Cd(0001)/ThO2(111) interface by r²SCAN+rVV10 (remark: this method failed a lab check: work of separation) → ideal work of separation (W_sep) 0.571 J/m²
Cu(111)/Rb2O(111) interface by r²SCAN+rVV10 (remark: this method failed a lab check: work of separation) → ideal work of separation (W_sep) 0.559 J/m²